Calculated properties

Crystal, Symmetry, Case, Theory, Remark, Result
Ca₃SSe₂, Immm, -, r2SCAN meta-GGA, -, calculated smallest valence-to-conduction band gap at the same k-point 3.217 eV
InAlPSb, R3m, -, MN12-SX, doubtful, calculated smallest valence-to-conduction band gap at the same k-point 0.223 eV
ordered LiSe₀.₇₅S₀.₂₅, P3m1, [0001]–[11-20] shear strain: +5.4%, MACE-MPA-0 (machine-learned potential), without LO-TO splitting, highest optical phonon frequency at Γ 327 cm⁻¹
B5N2P2As, I-4m2, at 5 GPa, r2SCAN meta-GGA, -, V/N 9.4 Å³/atom
HfNb₂Mo₃, Cmmm, at the lattice parameters of TiNb₂Mo₃, HSE06 hybrid DFT, -, N(E) within ~0.2 eV of EF 0.730 states/eV per atom
MgCd₂SSe₂, P3m1, -, DFT (PBEsol), -, E_form -0.77 eV atom⁻¹
La₃Au₃SbAs₂H₃, R3, -, HSE06 hybrid DFT, -, mass per unit volume 9.131 g/cm^3; avg. NN distance rNN 2.187 Å; cell length a 7.657 Å; lattice parameter c 13.78 Å; average nearest-neighbor distance around As (CN = 3) 2.590 Å; average nearest-neighbor distance around Sb (CN = 3) 2.764 Å
ZnRh₂Ga, Fm-3m, -, N12, -, lowest zone-centre optic mode frequency (negative when imaginary) 175.9 cm⁻¹
BaSr₄N₂S₂, C2/m, -, DFT (PBEsol), -, E_form -1.24 eV atom⁻¹
VFeSb, P6₃/mmc, -3% axial strain in the [1-100] direction, HISS, -, calculated band gap 0.00 eV
Ba₂SnSbO₆, Fm-3m, -, r2SCAN meta-GGA, -, V/N 14.7 Å³/atom
PbGaAlO₄, P4/nbm, -, MACE-MPA-0 (machine-learned potential), -, arithmetic mean of the Voigt and Reuss shear moduli 27.89 GPa; Young's modulus E in the Hill approximation 73.03 GPa; elastic stiffness constant C11 107.6 GPa; elastic stiffness constant C12 36.57 GPa; elastic stiffness constant C13 20.32 GPa; elastic stiffness constant C33 224.3 GPa